Mg2SiC2 (space group I-42d); DFT-r2SCAN; energy of formation -0.01 eV per atom
YSeCl (space group Pmmn); r2SCAN+D4; energy of formation -2.41 eV per atom
RhSrSi (space group P4/nmm); r2SCAN+rVV10; energy of formation -0.83 eV per atom
PdCa2H5 (space group Immm); r2SCAN+rVV10; energy of formation -0.62 eV per atom
MgGa2S4 (space group P-3m1); r2SCAN+rVV10; energy of formation -1.08 eV per atom
sodium beryllium phosphate (space group R3c); r2SCAN+rVV10; energy of formation -2.62 eV per atom
Zr3ON2 (space group P-3m1); DFT-r2SCAN; energy of formation -2.14 eV per atom
MgAl2Si2 (space group P-3m1); DFT-r2SCAN; energy of formation -0.02 eV per atom